First-principles data

Within DFT-HSE06, InLa6Se8 in Fm-3m is found to have a polycrystalline Poisson's ratio ν (Hill average) of 0.306, a longitudinal sound speed in the polycrystalline material of 4.079 km/s, a transverse acoustic velocity v_T in polycrystalline form of 2.157 km/s and a θ_D from elastic constants of 231.4 K. Within HSE12s, NbBaS3 in Pm-3m (under biaxial strain of +1.5% in the (001) plane) is found to have a calculated band gap E_g of 0.00 eV.